Simulation summary

Crystal & Symmetry & Case & Method & Remark & Result \\
\hline
CuAl2 & I4/mcm & H migration by the interstitial mechanism, no tunneling, in the fastest direction, along [001], under 1 bar of H2, as if the solution stayed dilute and no compound formed & PBEsol + harmonic transition-state theory on rescaled r²SCAN geometries and vibrations & not checked against measurements; in at least one functional the barrier is too small to resolve; rough, as the barrier is comparable to kT & log10 permeability in atoms/(m·s) at 100 °C 13.8; log10 permeability in atoms/(m·s) at 400 °C 15.8; log10 permeability in atoms/(m·s) at 800 °C 16.8 \\
wurtzite GaN & P63mc & B on Ga's site next to a vacancy of Ga, charge -1, spin 1, about C1 symmetry, nucleus: Ga with 4 N at 1.92 to 1.96 Å, 5.26 Å from the atom with the most spin & DD-PBE0 on HSE06 geometries & the isotropic part lacks core polarization & A$_{iso}$(⁶⁹Ga) -46.9 MHz; axial hyperfine coupling constant b of ⁶⁹Ga (with A∥ = a + 2b) 0.41 MHz \\
Ag & Fm-3m & free-standing 1.42 nm thick (111) film, 6 atomic layers & PBEsol + non-self-consistent spin-orbit coupling on rescaled r²SCAN geometries & - & g(E$_{F}$), electronic density of states per atom at the Fermi level 0.280 states/(eV atom) \\
wurtzite ZnO & P63mc & As on O's site, neutral, 1 unpaired electron, 1e20 defects/cm³ & HSE06 (partly with r²SCAN force constants) + T-matrix and Boltzmann transport & the same calculation in r2SCAN missed its lab check; leaves out scattering by the defect's spin or reorientation; the longest shear waves are probably too slow & mean phonon-defect scattering rate at 0.5 THz (mass perturbation only) 0.0088 ns⁻¹; mean phonon-defect scattering rate at 1 THz (mass perturbation only) 0.14 ns⁻¹ \\
gaseous TiCl(OMe)2 & - & name: chlorodimethoxotitanium & ωB97X-D3(BJ) & - & Ti–Cl interatomic distance 2.250 angstrom; central atom–ligand distance d(Ti–O) 1.777 angstrom; angle between the Ti–Cl and Ti–O bonds 120 °; angle between two Ti–O bonds 121 ° \\
amorphous multicomponent oxide with In, Ga and Zn cations in a mole ratio of 1:3:2 & - & O atom (bonded to 2 In and 1 Zn; to 2 In and 2 Zn without the defect; 3.47 Å from the defect) at interstitial H (charge -1; as a hydroxyl; nearest metals Ga at 2.4 Å, Zn at 2.5 Å, Zn at 2.5 Å, Zn at 2.7 Å and Ga at 2.7 Å) & r2SCAN & not checked against measurements; a learned potential made the glass; metals trap two of the electrons, and in HSE06 such forms are almost never as stable as charge +1; includes a lasting rearrangement of the glass; without the cell's charged background, about 0.2 eV higher per unit of positive charge; with the core hole its sign may differ & initial-state ΔBE(O 1s) vs. the O mean in the defect-free film -0.56 eV; O 1s binding energy shift without final-state effects, relative to the same atom in the absence of the defect -0.72 eV \\
amorphous Al$_{2}$O$_{3}$ surface bearing 7.2 OH groups per nm² & - & MoCl5 adsorbed on a full inhibitor layer of 1,2,4-triazole (bound by triazole + OH* → C2H2N3* + H2O; 2.7 per nm²), less one molecule per cell,, 1.11 nm² periodic slab model & r²SCAN+rVV10 & one patch of a glass that a learned potential made; the slab has a lower form & d$_{min}$(Cl_molecule–H_surface) 2.21 angstrom; d$_{min}$(Mo_molecule–O_surface) 2.04 angstrom; elevation of the precursor's Mo above the highest non-hydrogen atom of the undisturbed layer -0.2 angstrom; q$_{Bader}$ of the adsorbed molecule -0.19 e \\
amorphous Si2N2O with 1.7 NH2, 3.4 OH and 3.4 NH per nm² & - & surface O atom (bonded to H and Si; 1.0 Å below the surface's top heavy atom; one of 3 alike) & r²SCAN+rVV10 & one small patch, and a learned potential made the glass; the surface is metastable, as it has a lower form & length of the O–H bond 0.96 angstrom; length of the O–Si bond 1.64 angstrom \\
gas-phase ion-pair formation e⁻ + Al(OMe)3 → Al(OMe)2⁺ + OCH3⁻ + e⁻ & - & - & r²SCAN-D4//ωB97X-D3(BJ) & not checked against measurements & thermochemical reaction threshold ΔE(0 K) 10.17 eV \\
Rh$_{2}$Si & Pnma & (110) surface plane, outer planes as cut: Rh/Rh/Si/Si at depths of 0.0/0.4/0.6/0.8 Å, axes: 5.5 × 3.9 × 7.4 Å & RPBE//rev-vdW-DF2 & not checked against measurements & surface energy σ 1.83 J/m² \\
bare monoclinic HfO2(001) & - & surface O atom (bonded to 2 Hf, and to Ti of the adsorbate; 0.3 Å above the adsorbate-free surface's top heavy atom; one of 2 alike) beside reacted TiCl4 (split into Cl3Ti (on Hf and O) and Cl (on Hf)), coverage 0.95 per nm² & r²SCAN on r²SCAN+rVV10 geometries & the surface is metastable, as it has a lower form; other products may be lower & Bader effective charge of oxygen in the ground state -1.20 e; Bader charge of O with the core hole (hole charge included) -0.76 e; range of initial-state O 1s core-level shifts among like atoms (max − min) 0.17 eV \\
CuAu-ordered GaAlAs$_{2}$ & - & Ba incorporated on the Ga sublattice (BaGa), alloy with an ordered atomic arrangement & r²SCAN with HSE06 band edges & this method missed its lab check & highest stable charge q 0.00 e; lowest stable defect charge state -1 e \\